Simulation summary

| formula | case | theory | remark | lower limit of log10 of the uptake rate on bare Si over that on SiOCH (400 °C) | lower limit of log10 of the uptake rate on bare Si over that on SiOCH (500 °C) | lower limit of log10 of the uptake rate on bare Si over that on SiOCH (600 °C) | upper limit of log10 of the uptake rate on bare Si over that on SiOCH (400 °C) | upper limit of log10 of the uptake rate on bare Si over that on SiOCH (500 °C) | upper limit of log10 of the uptake rate on bare Si over that on SiOCH (600 °C) |
|---|---|---|---|---|---|---|---|---|---|
| bare Si(100), with buckled dimers (p(2×2)) versus methylated amorphous SiO2 (a model of SiOCH), with 2.8 Si-CH3 and 1.4 OH per nm² | initial uptake of B2H6 with no inhibitor, precursor partial pressure 10 Pa | transition-state theory on optB88-vdW//r2SCAN+rVV10 (no better than guessing on published processes) | r2SCAN+rVV10 missed its lab check on sticking probabilities; first steps on ideal surfaces, not a film's selectivity; one patch of a glass that a learned potential made; the limits are for a further step that takes 1 s or no time; the slab may have a lower form; this approach missed its lab check on selectivity; uptake on bare Si may be too low | 4.4 | 2.1 | 0.4 | 7.0 | 6.0 | 5.2 |